Calculated properties

[DD-PBE0 on HSE06 geometries] gallium arsenide (GaAs), V_As–C_As, charge +1, spin 1/2, about Cs symmetry, nucleus: Ga with 1 C at 1.98 Å and 2 As at 2.46 Å, 4.74 Å from the atom with the most spin (remark: this charge is never the stable one; the isotropic part lacks core polarization): Fermi contact term for ⁶⁹Ga = 30.4 MHz, ⁶⁹Ga anisotropic hyperfine parameter b (A∥ = a + 2b) = 3.98 MHz
[BEEF-vdW on rev-vdW-DF2 geometries] (111) face of bare palladium, ordered monolayer of the phosphonic acid C18H39O3P (R-PO(OH)2 → RPO3H* + ½ H2, R = octadecyl), 3.81 molecules/nm², 1 per cell (remark: this kind of calculation missed its lab check; r2SCAN+rVV10's magnetism here may be an artefact; such changes were mostly too negative): WF shift vs. uncoated substrate = -0.98 eV
[DFT-HSE06] substitutional P on the Si site with added H near the HfO2/Si(001) interface, 0.4 Å deep in Si, interface 1, top HfO2/Si(001) interface (remark: one site in one model; the passivant doesn't stay bonded at the defect; this method missed its lab check): P-31 isotropic hyperfine constant (A_iso) on the maximum-spin atom, charge state -1 = 145.7 MHz
[r2SCAN+rVV10] hydroxylated monoclinic HfO2(-111), with 2.3 terminal OH and 2.3 bridging OH per nm², reaction O-H* + ZrCp(NMe2)3 → O-Zr(C5H5)(NMe2)2* + HNMe2 (first ligand exchange), 1.31 nm² cell (remark: this method missed its lab check on barriers; no saddle was found; the barrier from the intact adsorbed state is unknown): energy barrier measured from the start of the path = 0.00 eV
[r2SCAN+rVV10] zinc blende GaN with Sr on 4.17% of the cation sites and Zr on 4.17% of the cation sites, stress-free, one quasi-random Ga44Sr2Zr2N48 cell: ECN of N = 3.9, mean bond distance of N to its bonded neighbours = 1.957 Å
[DFT-HSE06] β-Ga2O3, F_O–Be_Ga, charge +1, spin 1/2, on the Ga site with 4 O at a mean 1.84 Å and the O site with 3 Ga at a mean 1.91 Å, about C1 symmetry, nucleus: Ga with 4 O at 1.83 to 1.87 Å, 3.25 Å from the atom with the most spin: nuclear quadrupole coupling constant (NQCC) of gallium-69 = 20.4 MHz, asymmetry parameter η = 0.66, site spin magnetisation (Voronoi-cell integration) = -0.003 electrons, s-orbital spin population in the atom's PAW sphere = -0.001 electrons, spin-up minus spin-down p occupation in the atom's PAW sphere = -0.003 electrons, d-orbital spin population in the atom's PAW sphere = 0.001 electrons
[r2SCAN with semicore states] amorphous In-Zn-O with In:Zn = 2:1, In atom (bonded to 5 O at 2.05 to 2.23 Å), quenched structure 7, no defects (remark: such values missed their lab check, which had only other elements; a learned potential made the glass): C_Q (e²qQ/h) of ¹¹⁵In = -170 MHz
[DFT-HSE06] Ga substituting for As near the interface of Al2O3 on In0.5Ga0.5As(110), site 3.1 Å inside In0.5Ga0.5As from interface 1, where the upper (110) face of In0.5Ga0.5As meets Al2O3, with 2 Ga and 2 In nearest neighbours (remark: one site in one model; one charge is only metastable; this method missed its lab check): vertical trap level above E_V of In0.5Ga0.5As, charge state +1 → 0 = 0.23 eV, E_relax after vertical transition (+1 → 0) = 0.31 eV, mass-weighted distortion ΔQ (+1/0) = 4.6 amu^½ Å
[PBEsol on HSE06 geometries] 4H-SiC (space group P6_3mc), F_i–Ti_Si, 4H host, nearly Cs-symmetric S = 1/2 center at the silicon k site, net charge 0 (remark: this charge is never the stable one): total spin population on the C atoms = 0.24 electrons, total spin population on the F atoms = 0.01 electrons, total spin population on the Si atoms = 0.29 electrons, total spin population on the Ti atoms = 0.46 electrons
[DFT-r2SCAN] NbSi2 (space group P6222), In migration by the vacancy mechanism, on Si's site, paired with a vacancy of Si (remark: this method missed its lab check): E_a for diffusion at constant c_v = 0.68 eV
[DFT-HSE06] interstitial-type O defect near the boundary of non-crystalline Al2O3 on non-crystalline InGaZn4O7, distance 6.7 Å into a-InGaZn4O7 from interface 1, bonding: 2 O (q = +2), 1 Ga + 1 In + 2 Zn (q = -2) (remark: one site in one model; a metastable level; the glass itself may hold the carrier; this method missed its lab check): thermodynamic transition level ε(-1/-2) relative to the valence band maximum of amorphous InGaZn4O7 = 0.99 eV, depth of the (-1/-2) defect level below the conduction band edge of amorphous InGaZn4O7 = 1.49 eV, thermodynamic transition level ε(-1/-2) relative to the valence band maximum of amorphous Al2O3 = 0.65 eV, depth of the (-1/-2) defect level below the conduction band edge of amorphous Al2O3 = 4.79 eV
[ωB97M-V/SMD//B3LYP-D4 with 12 explicit outer waters and a learned potential's vibrations] the aqueous conversion of [Sb(C3H2O4)(OH)4]⁻ (octahedral, singlet, ligand bound by 2 carboxyl O) to [Sb(C3H3O4)(OH)5]⁻ (octahedral, singlet, ligand bound by 1 carboxyl O, protonated at carboxyl O), balanced by liquid water; ligand, in any protonation state: malonate (remark: not checked against measurements; unsure by about 10 kJ/mol): standard ΔG at 25 °C = 25.0 kJ/mol
[HSE06//r2SCAN+rVV10] Ge(100)-(2×1), with one H on each dimer atom, after adsorbing 4.7 HCl per nm², 1.28 nm² cell (remark: a rebuilt layer, which a real surface needn't reach; r2SCAN+rVV10 missed its lab check on level shifts): valence band edge of the top half of the slab, referenced to the vacuum level = -6.19 eV, LUMO energy of the top half of the slab with respect to the vacuum level = -4.23 eV
[r2SCAN+rVV10] single Sn adatom at a type-A step edge (square microfacet) of Hf(0001) (remark: the slab's magnetism may be an artefact): ΔE(terrace → step foot) = -0.714 eV
[DFT-r2SCAN] Zn2SnO4 (P4122) with Ta at 3.1×10²¹ cm⁻³ on 12.5% of Zn sites, ordered neutral dopants, site CN = 6 (O neighbors), undoped-host lattice (r2SCAN), site sym. 1, w/o SOC (remark: not checked against measurements; its carriers are neither clearly free nor bound; the conduction band edge is ill-defined): doping-induced shift of the lowest sublevel of the split conduction band edge (majority spin) = -1.063 eV, spectral weight of the lowest majority-spin level of the split conduction band minimum = 50 %, shift of the second-lowest majority-spin component of the split CBM relative to the undoped CBM = 0.846 eV, spectral weight of the second-lowest level into which the conduction band edge splits, majority spin = 35 %
[DFT-PBEsol] a single Ru adatom on Ag(111) under 3% of biaxial tension (remark: not checked against measurements): hopping barrier along the easiest diffusion direction = 0.032 eV
[HSE06 on r2SCAN geometries] rutile GeO2 (P42/mnm) doped with W on 4.17% of the Ge sites (1.5×10²¹ cm⁻³), neutral-dopant supercell, cell held at the pristine r2SCAN lattice, point symmetry mmm at the site, spin-orbit coupling omitted (remark: not checked against measurements; another form is close in energy, and other methods may prefer it; other states lie between the host-like edges): energy separation of filled and empty bands in the doped crystal at the calculated k-points = 0.846 eV
[DD-r2SCAN] β-Si3N4, C_Si–B_Si, M_tot = 2 μ_B at q = +1, M_tot = 1 μ_B at q = 0, metastable state at q = +1 (remark: such values missed their lab check): accepting-mode phonon energy ħΩ for charge state +1, along the +1/0 configuration coordinate = 57 meV, Franck–Condon energy E_FC in final charge state 0, from the ground-state geometry of initial charge state +1 = 1.16 eV, electron–phonon coupling strength (Huang–Rhys factor) in charge state 0, from the geometry of charge state +1 = 16, accepting-mode phonon energy ħΩ for charge state 0, along the +1/0 configuration coordinate = 68 meV, free-to-bound emission linewidth at 0 K (electron capture in charge state +1) = 0.70 eV
[DD-PBE0 on HSE06 geometries] aluminum nitride (AlN), V_Al–S_N, charge -1, spin 1/2, about C1 symmetry, nucleus: Al with 4 N at 1.87 to 1.89 Å, 1.87 Å from the atom with the most spin: ²⁷Al nuclear quadrupole coupling constant (NQCC) = 3.13 MHz, site spin magnetisation (Voronoi-cell integration) = -0.001 electrons
[RPBE//rev-vdW-DF2] MoOCl4 adsorbed on Mo(321) precovered with 5.4 Al per nm², 1.11 nm² cell (remark: the same calculation in rev-vdW-DF2 missed its lab check on clean surfaces; an adsorbed state may be short-lived; it may split as it lands): binding energy to the surface (negative if bound) = -2.86 eV, weakening of adsorption relative to the clean surface (positive if weaker) = 1.79 eV
[B3LYP-D4/C-PCM] first intermediate in the aqueous cleavage of the Si-N bond of Si(NH2)(OH)2-NHSiH3 (a cluster model of silicon nitride) by OH⁻ with N(CH3)4⁺, 3 further explicit waters, etchant at 1 mol/L, its parts already together, associative path; at this point: adduct: Si–N_LG distance (LG: leaving group) = 1.750 Å
[harmonic transition-state theory on RPBE//rev-vdW-DF2] Al(CH3)2ClF* dissociation to Al(CH3)2Cl* + F* on the RuAl(110) surface exposing both Al and Ru (remark: only an estimate, as no saddle converged): log10 of the reverse rate constant in s⁻¹ at 300 °C, per site at unit coverages = 8.0
[DFT-r2SCAN] added oxygen atom in amorphous Ti60Ni40, in one cell, at the highest saddle of the easiest endless path, with nearby atoms Ti 1.90, Ni 1.97, Ti 1.99, Ti 2.07 Å away, without zero-point energy (remark: not checked against measurements; for H in metallic glasses such barriers are mostly above the measured ones; a learned potential made the glass): activation energy of permeability (per atom, from triplet-state O2 gas) = -3.51 eV, activation energy for diffusion = 2.41 eV
[HSE06 on r2SCAN geometries] amorphous In-Ga-Zn oxide (In:Ga:Zn = 1:1:2), In atom (bonded to 5 O; 3.51 Å from the defect) at interstitial H (charge +1; as a hydroxyl; nearest metals Zn at 2.3 Å, Zn at 2.4 Å, Ga at 2.8 Å, Zn at 3.1 Å and Ga at 3.2 Å) (remark: such values missed their lab check, which had only other elements; a learned potential made the glass): C_Q (e²qQ/h) of ¹¹⁵In = 113 MHz